Crystal & Symmetry & System & Functional & Result & expt. \\
\hline
MgZnO2 & Cmmm & neutral Mg vacancy, 32-atom cell & DFT-PBE & calculated largest spacing between adjacent energy levels near the Fermi level 1.928 eV; calculated gap between the highest occupied and lowest unoccupied levels 0.000 eV & Mg0.5Zn0.5O (alloy): band gap 4.5 eV (film, metastable solid solution) \\
Ge2MoCrTe6 & R3 & - & PBE+D3(BJ) & total magnetic moment per atom 0.52 Bohr magnetons per atom & - \\